First-principles data

1. Co7Ni (I4/mmm): PBEsol+DMFT highest long-lived on-site d-electron moment in the paramagnetic (PM) phase 1.288 μB, max. d-shell μ_inst 1.754 μB, QP mass enhancement 3.982
2. MoAlOF2 (P4/mmm), on the lattice of MoInOF2: PBEsol+DMFT highest long-lived on-site d-electron moment in the paramagnetic (PM) phase 1.503 μB, max. d-shell μ_inst 2.043 μB, QP mass enhancement 3.127